DFT results

Formula & Space group & Case & Functional & Remark & Conduction band minimum below the vacuum level [eV] \\
\hline
monoclinic RbBr$_2$Cl & Cm, #8 & (010) surface plane, 10.2 Å film & HSE & - & 4.0 \\
tetragonal copper indium aluminum selenide (Cu$_2$InAlSe$_4$) & I-42m, #121 & (100) surface plane, 8.5 Å film & r²SCAN & - & 4.3 \\
tysonite-type BiF$_3$ & - & (0001) surface plane, 10.7 Å film & HLE16 & - & 4.5 \\
AgZnGaS3 & Cm & (010) surface, 5.7 Å film & LDA & - & 4.2 \\
strontium zinc arsenide (SrZn$_2$As$_2$) & - & (100)-oriented film, about 8 Å thick (on the ordered crystal's own axes) & SG4 & - & 3.5 \\
lithium calcium arsenide (LiCaAs) & - & (001)-oriented film, about 8 Å thick & LDA & - & 2.1 \\
orthorhombic Cs$_2$PdBi$_2$ intermetallic & Cmcm, #63 & (010) surface plane, 22.7 Å film & r²SCAN+D3(BJ) & - & 1.7 \\
monoclinic yttrium lead telluride (Y$_2$PbTe$_4$) & C2/m, #12 & (001) surface plane, 20.4 Å film & HSE & - & 4.8 \\
monoclinic bismuth aluminum telluride (BiAlTe$_3$) & P2$_1$/m, #11 & (010) surface plane, 8.3 Å film & r²SCAN & - & 4.2 \\
trigonal Hf$_2$S$_3$Se & P-3m1, #164 & 2D sheet, 2 layers & HSE06+D3 & - & 5.1 \\
Ca2NiWO6 & P21/c & (010) surface, 8.3 Å film & HSEsol & - & 3.3 \\
hexagonal BiTeCl & P6$_3$mc, #186 & 2D sheet, 2 layers & LDA & doubtful & 4.3 \\
cubic CaZrF$_6$ & Fm-3m, #225 & (110) surface plane, 12.0 Å film & HSE & - & 2.3 \\
monoclinic Ge$_2$Si$_5$ & C2/m, #12 & (001) surface plane, 17.6 Å film, hydrogen-capped & r²SCAN & - & 3.6 \\
cubic BAs & F-43m, #216 & (110) surface plane, 22.0 Å film & r²SCAN & - & 4.7 \\
Gd2S3-type Sc$_2$O$_3$ & Pnma, #62 & (100) surface plane, 11.2 Å film & HISS & - & 3.1 \\